DFT results

According to HSE06, a carbon interstitial (C_{i}) in m-O2Zr (charge +3, spin 1/2, about C1 symmetry, nucleus: Zr with 7 O at 2.02 to 2.37 Å, 4.56 Å from the atom with the most spin) (remark: this charge is never the stable one; the isotropic part is numerically unsure by about 3 MHz; the isotropic part lacks core polarization) has an isotropic hyperfine parameter a for zirconium-91 of -7.85 MHz.